Simulation summary

r2SCAN+rVV10 with HSE06 band edges predicts that Re on As's site in As2Se3 (C2/m) (on the 4i site with 6 Se neighbours at a mean 2.68 Å) (remark: such peaks were too low in GaN; this method missed its lab check on levels) has a vertical emission energy for radiative hole capture by the -1 state of 0.43 eV.
r2SCAN on r2SCAN+rVV10 geometries gives a C atom (bonded to 3 H and Pt) of intact adsorbed Pt(MeCp)Me3 on bare (110)-oriented molybdenum surface (adsorbate coverage of 0.89 per nm²) (remark: partly dissociated, with a bond stretched by over 18%) an initial-state Bader charge of C (no core hole) of -0.18 e and a number of electrons gained by the adsorbate on core-hole formation from Bader analysis, which overestimates the charge transfer of 0.63.
LC-ωPBE-D3(BJ)/SMD//B3LYP-D4 gives the aqueous cleavage of the Sn-N bond of SnF3-NHSn(OH)3 (a cluster model of the oxidised surface of a nitride of Sn) by F⁻ (3 further explicit waters, etchant at 1 mol/L, a path on which the metal first binds the new group) (remark: this method missed its lab check; the change with temperature is unreliable; a lower path may exist; the metal has fewer neighbors than in many solids, so may react far more easily than its film; the metal may hold too few waters; ωB97M-V's barriers on metals are below measured ones; forms with a further bridge, which can be much lower, were left out) a lg(k/s⁻¹) per bond from Eyring theory at 80 °C and c(etchant) = 1 mol/L of -4.0.
rev-vdW-DF2 predicts that H elimination from adsorbed cyclo[C(CH3)CH2CH2CH2CH2] to cyclo[C(CH3)CH2CH2CH2CH]* and H* on the D0₂₃-ZrAl3(110) surface terminated by Al (remark: not checked against measurements) has an energy change of the surface reaction, each species adsorbed on its own of 0.05 eV.
DD-RSH-CAM gives nickel in an interstitial position in monoclinic As2Te3 (remark: a lower state may be missing; a further charge may be stable; a charge may not be stable; this method missed its lab check) a highest stable charge state of 2 e.
r2SCAN gives an O atom (bonded to 1 In, 1 Ga and 1 Zn; to 1 In, 1 Ga and 2 Zn without the defect; 2.56 Å from the defect) at interstitial H (charge -1; as H on metal; nearest metals In at 1.8 Å, In at 1.9 Å, Zn at 2.7 Å, Zn at 3.0 Å and In at 3.2 Å) in amorphous In-Ga-Zn oxide (In:Ga:Zn = 2:1:1) (remark: not checked against measurements; a learned potential made the glass; usually not the lowest form at this charge; without the cell's charged background, about 0.2 eV higher per unit of positive charge; with the core hole its sign may differ) an initial-state O 1s core-level shift (CLS) from the mean O binding energy in the defect-free film of -0.34 eV and an initial-state O 1s core-level shift (CLS) from the same atom's binding energy in the pristine structure of -0.38 eV.
r2SCAN gives a Ga atom (bonded to 6 O; to 5 O without the defect; 2.49 Å from the defect) at interstitial H (charge -1; as a hydroxyl; nearest metals Ga at 2.5 Å, Ga at 2.5 Å, Ga at 2.5 Å, Ga at 2.6 Å and In at 2.8 Å) in indium gallium oxide (amorphous, 1 In per 2 Ga) (remark: such values missed their lab check; a learned potential made the glass; metals trap two of the electrons, and in HSE06 such forms are almost never as stable as charge +1; includes a lasting rearrangement of the glass) a ⁷¹Ga quadrupole coupling C_Q (eQV_zz/h) of -19.2 MHz and a η_Q of 0.81.
r2SCAN predicts that W substituting for Al at the coincidence interface of NiAl(110) with N-terminated wurtzite AlN(000-1) (substituting for Al 2.8 Å from the interface plane, one solute atom per 0.93 nm², matched at 8:11 surface cells, rotated by 12.4°, AlN strained by 3.7% and -2.7%) (remark: not checked against measurements; an idealized interface, with no sites tried inside the AlN) has an impurity segregation energy with respect to a substitutional lattice site in bulk NiAl (negative if bound) of -0.38 eV.
r2SCAN on HSE06 geometries predicts that a substitutional lanthanum impurity at the zirconium site next to a substitutional gallium impurity at the zirconium site in monoclinic ZrO2 (charge -1, spin 1/2, about C1 symmetry, nucleus: O with 1 O at 2.12 Å and 3 Zr at 2.14 to 2.18 Å, with the most spin) (remark: this charge is never the stable one; in a test radical the isotropic part was over 25% off the all-electron value) has a ¹⁷O isotropic hyperfine coupling constant of -95.0 MHz and an axial component of the ¹⁷O hyperfine tensor, (A∥ − A_iso)/2 of -79.3 MHz.
BEEF-vdW on rev-vdW-DF2 geometries gives an ordered monolayer of the phosphonic acid C11H26NO3P (R-PO(OH)2 → RPO3H* + H*, R = 11-aminoundecyl, H* on a surface anion) on clean GaN(10-10) (Γ = 3.04 molecules nm⁻², 1/cell) (remark: this kind of calculation missed its lab check; such changes were mostly too negative; protons moved, so the layer isn't quite the equation's product) a work function shift relative to the uncoated surface, from the vacuum potential step in the absence of band bending of -0.06 eV.
ωB97X-D3(BJ) gives the reactant complex of the gas-phase protolysis Cu(iPr-amd) + (CH3)3CNH2 → Cu((CH3)3CNH) + HiPr-amd (singlet; HiPr-amd: N,N'-diisopropylacetamidine, iPr-amd: N,N'-diisopropylacetamidinate) a d(H–N) for the bond formed by the reaction of 4.27 angstrom and a Mayer bond order (MBO) of the H–N bond created during the reaction of 0.00.
HSE06 on r2SCAN geometries predicts that an O atom (bonded to 3 Ga; 2.60 Å from the defect) at an O vacancy with one H 2.1 Å away (charge -1; as H on metal; the missing O was bonded to 3 Ga; the metals nearest to the vacant site are Ga at 1.4 Å, Ga at 1.6 Å, Ga at 2.2 Å, Ga at 3.2 Å and Ga at 3.6 Å) in Ga2O3 with an amorphous structure (remark: such values missed their lab check; a learned potential made the glass; metals trap two of the electrons) has a nuclear quadrupole coupling constant C_Q of ¹⁷O of 6.75 MHz.
HSE06 predicts that a substitutional gallium impurity at the magnesium site next to a substitutional boron impurity at the magnesium site in MgO (charge +1, spin 1/2, about Cs symmetry, nucleus: O with 1 B at 1.53 Å and 5 Mg at 2.09 to 2.40 Å, 1.53 Å from the atom with the most spin, mean of 2 alike) (remark: this charge is never the stable one) has a ¹⁷O isotropic hyperfine coupling constant of -62.5 MHz, an axial component of the ¹⁷O hyperfine tensor, (A∥ − A_iso)/2 of -6.14 MHz, a ¹⁷O NQCC of -4.27 MHz, a quadrupolar asymmetry parameter η_Q of 0.07, a net unpaired spin inside the atomic Voronoi polyhedron of 0.044 electrons and a net s-electron spin within the atom's projector augmented-wave sphere of 0.006 electrons.
r2SCAN gives hydrogen in an interstitial position in Ta4N3 (I4/mmm, no. 139) (H at its preferred site, with 6 Ta in its coordination shell) an energy quantum of the softest of the three localised hydrogen vibrations with the host held fixed of 54 meV, a second-lowest of the three local vibrational mode energies of H (host atoms fixed) of 54 meV and a highest H vibrational frequency ħω in the rigid-lattice approximation of 147 meV.
HISS predicts that a substitutional hafnium impurity at the silicon site next to a substitutional carbon impurity at the silicon site in beta-Si3N4 (P6_3/m, no. 176) (spin state with total moment 0 μB for defect charge 0 and 1 μB for defect charge -1) (remark: such barriers missed their lab check, and real ones can be far lower) has a height of the crossing point above the initial-state minimum in the configuration coordinate diagram, electron capture at q = 0 of 1.75 eV, an activation barrier for capture of an electron at charge 0, Marcus model of 0.76 eV, a classical thermal barrier for hole capture from the 1D configuration-coordinate model, starting charge state -1 of 1.55 eV and a nonradiative hole capture barrier in the Marcus approximation, charge state -1 before capture of 2.26 eV.
r2SCAN gives the recoil ejection of Hf from the surface of hydroxylated monoclinic HfO2(001), with 7.6 bridging OH per nm², then modified (OH replaced by F: 5.7 per nm²) (kick along the outward normal to Hf, 4 Hf-O and 2 Hf-F bonds to the surface, 1.16 Å below the highest atom, 1.06 nm² cell at 0 K) a mean length of its Hf-O bonds to the surface before the kick of 2.05 angstrom, a mean length of its Hf-F bonds to the surface before the kick of 2.11 angstrom, a Bader effective charge of the struck hafnium atom before momentum transfer of 2.62 e, a pre-recoil average Bader net charge of the fluorine atoms bonded to it of -0.76 e and a pre-recoil average Bader net charge of the oxygen atoms bonded to it of -1.29 e.
r2SCAN+rVV10//rev-vdW-DF2 gives the splitting of surface-bound AlCl3 into surface-bound AlCl2 and Cl on the Al/Ir-terminated (110) face of IrAl already carrying 15.6 adsorbed iridium atoms per square nanometer (supercell area of 1.02 nm²) (remark: the same calculation in rev-vdW-DF2 missed its lab check on clean surfaces' barriers; an adsorbed state may be short-lived) a reaction barrier measured from the adsorbed reactant of 0.27 eV.
HSE06 on r2SCAN+rVV10 geometries gives Pca21-phase HfO2 doped with 6.25% Y and 6.25% Gd (cation-site basis) and containing 3.12% compensating O vacancies (O-site basis) (0 GPa, one Hf28Y2Gd2O62 quasirandom supercell, spatially uniform +P to −P switching, cross-plane oxygen motion through Pbcm) (remark: 4f levels left out) a theoretical band gap E_g (at the transition state) of 4.85 eV.
r2SCAN+rVV10 predicts that Tb-substituted polar orthorhombic ZrO2 with Tb on 12.5% of cation sites and 3.12% of the O sites vacant to compensate it (zero stress, one Zr28Tb4O62 special quasirandom structure (SQS)) (remark: not checked against measurements; a more distorted form of the stress-free polar phase is lower) has an a lattice parameter of 5.290 angstrom, a lattice parameter b of 5.107 angstrom and a c-axis lattice parameter of 5.161 angstrom.
optB86b-vdW on r2SCAN geometries predicts that Ir impurity in Nb4N3 (I4/mmm, no. 139) (chemical-potential range limited by precipitation of the pure elements or by vacancies forming spontaneously, without other compounds as competing phases) (remark: not checked against measurements) has an equilibrium activation energy for diffusion by the interstitial mechanism, relative to its most stable site (Nb-rich limit) of 4.68 eV and an equilibrium activation energy for diffusion by the interstitial mechanism, relative to its most stable site (N-rich limit) of 6.70 eV.
HSE06-D3(BJ)//r2SCAN+rVV10 gives the reaction InCl3(py)* + pyridine(g) → InCl3(py)2* (py = pyridine) at a top In atom (originally bonded to 5 O) on clean In2O3(111), bixbyite (D5_3) structure (1.78 nm² supercell) (remark: not checked against measurements; a state may be metastable) an energy of reaction for ligand uptake of -1.28 eV.
LDA gives polar orthorhombic (Pca21) HfO2 with La on 6.25% of the cation sites and compensating vacancies on 1.56% of the O sites ((001) film at -1% biaxial strain, one quasi-random Hf30La2O63 cell, uniform polarization reversal with oxygen crossing the cation planes, through Pbcm) (remark: not checked against measurements) a switching barrier E_b of 151.6 meV per formula unit, an energy difference between the reversed and initial states at fixed dopant positions of 4.6 meV per formula unit and a c-axis spontaneous polarization, half the polarization change on switching of 66.2 μC/cm².
PBE0-D3(BJ)//ωB97X-D3(BJ) predicts that the gas-phase ion-pair formation e⁻ + Sc(allyl)3 → Sc(allyl)2⁺ + allyl⁻ + e⁻ (remark: not checked against measurements) has a thermodynamic threshold (T = 0 K) of 7.72 eV.
rev-vdW-DF2 predicts that 3-atom Zn cluster on the clean buckled-dimer Ge(100)-p(2×2) surface (lowest-energy isomer identified, without surface reaction) (remark: the same calculation in r2SCAN+rVV10 missed its lab check; may include a change of the surface itself) has an island binding energy per atom with respect to well-separated adatoms (> 0 if bound) of 0.11 eV, a reaction energy for cluster(N) → cluster(N−1) + isolated adatom, all adsorbed of 0.28 eV, an energy per atom above the bulk-metal reference of 0.14 eV and a per-atom atomisation energy of the adsorbed cluster into gas-phase atoms, leaving the clean slab of 0.97 eV.
optB88-vdW//rev-vdW-DF2 predicts that Ni(CH2CHCH2)2 at Ni-terminated Ni2Si(100) (δ phase, b < a < c axis convention) precovered by 2.9 N(CH3)2 per nm² (supercell area of 1.05 nm²) (remark: the same calculation in rev-vdW-DF2 missed its lab check on clean surfaces; the layer rearranges into a higher form than its reference, and a lower one may exist; an adsorbed state may be short-lived; it binds differently on the clean surface) has a ΔΔE_ads vs. clean surface (positive = weaker binding) of 1.55 eV.
harmonic transition-state theory on r2SCAN+rVV10//rev-vdW-DF2 gives the formation of MoBr3* and NH3* from Mo(NH3)Br3* on the Mo/N-terminated (001) facet of β-phase Mo2N (remark: the same calculation in rev-vdW-DF2 missed its lab check on barriers; may include the slab's own magnetism; the barrier may be far too high, as the path may not begin at the reactant's lowest pose; a reactant or product has no intact minimum; further bonds break past the saddle) a base-10 logarithm of the forward reaction rate constant in s⁻¹ at 200 °C of 9.8, a base-10 logarithm of the forward reaction rate constant in s⁻¹ at 300 °C of 10.3 and a base-10 logarithm of the forward reaction rate constant in s⁻¹ at 400 °C of 10.7.
HSE06 gives Al on Ge's site next to P on Ge's site in alpha-quartz GeO2 (P3121) (in its lowest form at each charge) (remark: not checked against measurements) a ΔV_rel (q = +1, E_F = E_V) of -7.7 Å3 and a relaxation volume of the defect with charge +1, electron chemical potential at the CBM of 1.3 Å3.
r2SCAN predicts that Mo segregant at the N-terminated Rh(111)/TiN(111) coincidence interface (Γ = 1/1.00 atoms/nm², 16:13 interface supercell, twisted by 13.9°, TiN lattice strained -0.4% and -0.4%) (remark: this method missed its lab check; an idealized interface, with no sites tried inside the TiN; the host has moments that may be an artifact) has a change in ideal work of separation per segregant atom, Rice-Wang thermodynamic model, segregant on the Rh fracture surface (negative if embrittling) of 0.17 eV and a change in work of separation per unit area (solute on the Rh fracture surface) of 0.03 J/m².
r2SCAN molecular dynamics predicts that the recoil ejection of Cl from the surface of reconstructed OH-terminated amorphous Al2O3 after addition of HCl at 0.9 per nm² (PKA: Cl with 1 Cl–Al bond to the surface, depth from topmost atom: 0.34 Å, E_PKA = 6.255 eV, direction: outward normal, cell: 1.11 nm², temperature: 0 K, one trajectory) (remark: a learned potential made the glass) has a potential energy change at 8.8 fs of 0.77 eV, a potential energy change at 19.3 fs of 1.88 eV, a potential energy change at 29.8 fs of 2.66 eV, a potential energy change at 41.8 fs of 3.20 eV and a potential energy change at 55.3 fs of 3.52 eV.
PBEsol gives a B adatom on Nb(110) (remark: not checked against measurements; the adatom is metastable, as it's lower once it enters or rearranges the surface) an adsorption energy relative to the free atom (negative = bound) of -6.400 eV.
r2SCAN on HSE06 geometries predicts that a substitutional tantalum impurity at the hafnium site next to a substitutional scandium impurity at the hafnium site in ordered Hf0.5Zr0.5O2 (Pc, no. 7) (polar orthorhombic phase, Hf and Zr in alternate (001) planes, charge +1, spin 1/2, about C1 symmetry, nucleus: Hf with 7 O at 2.04 to 2.25 Å, 2.25 Å from the atom with the most spin) (remark: the isotropic part lacks core polarization) has an isotropic hyperfine coupling constant of ¹⁷⁷Hf of -15.0 MHz and a dipolar ¹⁷⁷Hf hyperfine coupling constant T (A∥ = a_iso + 2T) of -0.50 MHz.
binary-encounter-Bethe (BEB) theory on G0W0 levels//ωB97X-D3(BJ) gives gaseous B(iPr)3 (name: triisopropylborane) (remark: this method missed its lab check) a peak electron-impact total ionization cross section (TICS) of 29.4 Å².